Simulation summary

Compound	Symmetry	Case	Method	Volume [Å³/atom]
Ta2SiC	P63/mmc	-	MACE-MPA-0 (machine-learned potential)	13.7
Rh2Cu3	R-3m	+1% biaxial strain in the (0001) plane	DFT (PBEsol)	12.6